Simulation summary

At the HSE06 level, PtK2Te3 [C2/m] shows a theoretical band gap of 0.8 eV.

According to HSE06, AlNaGeO4 [I-4] has a theoretical band gap of 5.9 eV.

According to HSE06, V12CuLi9Na2O36 [C2] has a theoretical band gap of 2.0 eV.

At the r²SCAN+rVV10 level, Ba3(O2)7 [C2/m] shows a theoretical band gap of 0.7 eV.